DFT results

r2SCAN+rVV10 with HSE06 band edges run on HfO2(010) (Pbca)/rhombohedral GeSb2Te4(0001) heterojunction finished: valence band offset ΔE_v (positive if lower in GeSb2Te4) = -3.51 eV, conduction band offset ΔE_c (positive if lower in GeSb2Te4) = 2.27 eV
r2SCAN+rVV10 with HSE06 band edges run on orthorhombic P(010)/orthorhombic ZnGeN2(010) heterojunction finished: valence band offset ΔE_v (positive if lower in ZnGeN2) = 2.37 eV, conduction band offset ΔE_c (positive if lower in ZnGeN2) = -0.506 eV
r2SCAN+rVV10 with HSE06 band edges run on hexagonal InGaO3(11-20)/tetragonal ZnSnP2(101) heterojunction finished: valence band offset ΔE_v (positive if lower in ZnSnP2) = -2.57 eV, conduction band offset ΔE_c (positive if lower in ZnSnP2) = -0.994 eV
r2SCAN+rVV10 with HSE06 band edges run on cubic MgS(100)/hexagonal CdS(10-10) heterojunction finished: valence band offset ΔE_v (positive if lower in CdS) = -0.160 eV, conduction band offset ΔE_c (positive if lower in CdS) = 1.48 eV
r2SCAN+rVV10 with HSE06 band edges run on F-43m CdSe(110) on F-43m InAs(110) finished: valence band offset ΔE_v (positive if lower in InAs) = -0.807 eV, conduction band offset ΔE_c (positive if lower in InAs) = 0.293 eV
r2SCAN+rVV10 with HSE06 band edges run on cubic KMgF3(100)/tetragonal Sr2ZnN2(001) heterojunction finished: valence band offset ΔE_v (positive if lower in Sr2ZnN2) = -5.87 eV, conduction band offset ΔE_c (positive if lower in Sr2ZnN2) = 2.30 eV
r2SCAN+rVV10 with HSE06 band edges run on Pca21 ZrO2(110) on Ia-3 In2O3(110) finished: valence band offset ΔE_v (positive if lower in In2O3) = 0.358 eV, conduction band offset ΔE_c (positive if lower in In2O3) = 3.26 eV
r2SCAN+rVV10 with HSE06 band edges run on scheelite-type SrZnF4(001)/scheelite-type CaWO4(001) heterojunction finished: valence band offset ΔE_v (positive if lower in CaWO4) = -1.65 eV, conduction band offset ΔE_c (positive if lower in CaWO4) = 0.429 eV
r2SCAN+rVV10 with HSE06 band edges run on P21/m Bi2In4S9(001) on Fd-3m La2Zr2O7(110) finished: valence band offset ΔE_v (positive if lower in La2Zr2O7) = 1.78 eV, conduction band offset ΔE_c (positive if lower in La2Zr2O7) = -1.46 eV
r2SCAN+rVV10 with HSE06 band edges run on Pnma Sr2Si(001) on Fm-3m NaCl(100) finished: valence band offset ΔE_v (positive if lower in NaCl) = 5.57 eV, conduction band offset ΔE_c (positive if lower in NaCl) = -0.322 eV
r2SCAN+rVV10 with HSE06 band edges run on tetragonal Sr2ZnN2(001)/cubic BaO(100) heterojunction finished: valence band offset ΔE_v (positive if lower in BaO) = 1.40 eV, conduction band offset ΔE_c (positive if lower in BaO) = -0.208 eV
r2SCAN+rVV10 with HSE06 band edges run on P4/nmm Ba2OTe(001) on P21/m ZrSe3(001) finished: valence band offset ΔE_v (positive if lower in ZrSe3) = 0.906 eV, conduction band offset ΔE_c (positive if lower in ZrSe3) = 2.38 eV
r2SCAN+rVV10 with HSE06 band edges run on F-43m InAs(100) on C2/m Ga2O3(100) finished: valence band offset ΔE_v (positive if lower in Ga2O3) = 3.35 eV, conduction band offset ΔE_c (positive if lower in Ga2O3) = -0.522 eV
r2SCAN+rVV10 with HSE06 band edges run on tetragonal CdZnTe2(100) [zincblende (110)]/cubic SrTiO3(110) heterojunction finished: valence band offset ΔE_v (positive if lower in SrTiO3) = 2.37 eV, conduction band offset ΔE_c (positive if lower in SrTiO3) = 0.561 eV
r2SCAN+rVV10 with HSE06 band edges run on monoclinic AlGa3N4(010) [wurtzite (11-20)]/hexagonal GaN(11-20) heterojunction finished: valence band offset ΔE_v (positive if lower in GaN) = -0.301 eV, conduction band offset ΔE_c (positive if lower in GaN) = 0.232 eV [experiment: the interface of GaN with Al0.25Ga0.75N: conduction band offset = 0.36 eV (in size)]
r2SCAN+rVV10 with HSE06 band edges run on monoclinic ZnAs2(100)/orthorhombic Bi2TeO6(010) heterojunction finished: valence band offset ΔE_v (positive if lower in Bi2TeO6) = 2.35 eV, conduction band offset ΔE_c (positive if lower in Bi2TeO6) = 0.266 eV
r2SCAN+rVV10 with HSE06 band edges run on orthorhombic LaAsTe(001)/hexagonal MoSe2(0001) heterojunction finished: valence band offset ΔE_v (positive if lower in MoSe2) = 1.03 eV, conduction band offset ΔE_c (positive if lower in MoSe2) = 0.0863 eV
r2SCAN+rVV10 with HSE06 band edges run on cubic LaN(100)/cubic SrTiO3(110) heterojunction, coincidence cell 2 finished: valence band offset ΔE_v (positive if lower in SrTiO3) = 2.72 eV, conduction band offset ΔE_c (positive if lower in SrTiO3) = 0.0267 eV
r2SCAN+rVV10 with HSE06 band edges run on C2/c Ba2ZnO3(001) on F-43m ZnS(110) finished: valence band offset ΔE_v (positive if lower in ZnS) = -0.640 eV, conduction band offset ΔE_c (positive if lower in ZnS) = 0.425 eV
r2SCAN+rVV10 with HSE06 band edges run on orthorhombic PdSe2(001)/tetragonal AlInAs2(112) [zincblende (110)] heterojunction, coincidence cell 2 finished: valence band offset ΔE_v (positive if lower in AlInAs2) = 0.635 eV
r2SCAN+rVV10 with HSE06 band edges run on Fm-3m HfO2(110) on F-43m ScNiSb(110) finished: valence band offset ΔE_v (positive if lower in ScNiSb) = -3.99 eV, conduction band offset ΔE_c (positive if lower in ScNiSb) = 1.08 eV
r2SCAN+rVV10 with HSE06 band edges run on C2/c MgGeO3(11-1) on Pmn21 Ag3PS4(010) finished: valence band offset ΔE_v (positive if lower in Ag3PS4) = -0.555 eV, conduction band offset ΔE_c (positive if lower in Ag3PS4) = 1.73 eV
r2SCAN+rVV10 with HSE06 band edges run on monoclinic LaTaO4(001)/tetragonal BiOF(001) heterojunction finished: valence band offset ΔE_v (positive if lower in BiOF) = 0.516 eV, conduction band offset ΔE_c (positive if lower in BiOF) = 1.31 eV
r2SCAN+rVV10 with HSE06 band edges run on orthorhombic Li2PdO2(001)/cubic BaSnO3(100) heterojunction finished: valence band offset ΔE_v (positive if lower in BaSnO3) = 1.47 eV, conduction band offset ΔE_c (positive if lower in BaSnO3) = 2.13 eV